First-principles data

w-GaN:In with In at 16.7% of cation sites, (0001)-oriented film at +3% biaxial strain, single Ga40In8N48 special quasirandom structure | r²SCAN (remark: not checked against measurements) | static dielectric tensor component ε_11 = ε_22 at constant strain (3 ∥ c) 11.33 | static k value along c at fixed strain 11.77